According to vdW-DF, Ru$_{4}$Ni$_{2}$AlGa$_{5}$ (No. 107) (remark: doubtful: it includes the strain energy of another functional's geometry) has a mixing enthalpy with respect to P4/mmm Ru$_{2}$NiAl$_{3}$ and P4/mmm Ru$_{2}$NiGa$_{3}$ of 1.410 meV atom⁻¹.